Computed values

derived from r2SCAN and from the RPA on formation and cohesion (on r2SCAN's orbitals) gives Rh5BeAl4 in P4/mmm a −ΔH_f/V from the RPA of 13.11 kJ/cm³.